Q: What does r²SCAN give for CoCu₂Ni (C2/m)?
A: The density of states within about 0.4 eV of the Fermi level is 0.730 states/eV per atom, the spin polarisation near the Fermi level is -49.17 %, the highest zone-centre vibration of the computed cell is 289.1 cm⁻¹, the largest spin moment on one atom is 1.937 μB and the energy of mixing from CoNi3 and CoCu3 in the R-3m structure is 33.02 meV/atom.

Task: estimate the optB88-vdW result for MnPbSeTe (P4mm) (remark: not the ground state).
Answer: density of states within about 0.4 eV of the Fermi level 0.222 states/eV per atom, spin polarisation near the Fermi level -38.81 % and largest spin moment on one atom 4.284 μB

Task: estimate the TM result for Zr3Ti6CN2 (C2/m) (+0.8% biaxial strain in the (001) plane).
Answer: density of states within about 0.4 eV of the Fermi level 0.714 states/eV per atom, energy relative to the unstrained cell 1.576 meV/atom and mean in-plane stress, positive in tension 2.268 GPa

Q: What does r2SCAN+SOC give for WSi₂ (Fmmm)?
A: The density of states within about 0.4 eV of the Fermi level is 0.101 states/eV per atom.